DFT results

r²SCAN run on Cl6 Lu1 Y1 in R-3 finished: formation energy = -2.6 eV per atom
r2SCAN+D4 run on Al4 Hf1 S8 in P2/m finished: crystallographic density D_x = 3.20 g/cm³, E_hull (compound itself excluded from the hull) = 88 meV atom⁻¹